the reaction Ru(EtCp)* + O* → Ru* + cyclo[C(CH2CH3)(O)CHCHCHCH]* on Ru(10-15) was studied in rev-vdW-DF2 (remark: the saddle is only one stage's, and another may be higher; the barrier may be far too high, as the path may not begin at the reactant's lowest pose; DFT didn't follow the whole path), where its d(Ru–C) at the transition state for the bond being cleaved equals 3.28 Å, its forming C-O bond distance at the TS equals 1.41 Å, its transition-state imaginary-mode wavenumber with immobile slab atoms, sign dropped equals 59 1/cm, its net charge on the adsorbate at the saddle point (Bader partitioning) equals -0.79 e and its zero-point energy correction to the forward activation energy equals 0.01 eV.